| crystal | symmetry | functional | average volume per atom [Å³/atom] |
|---|---|---|---|
| GaAl3Sb4 | Amm2 | PBEsol | 29.0 |
| La2RuC | Immm | MACE-MPA-0 (machine-learned potential) | 26.4 |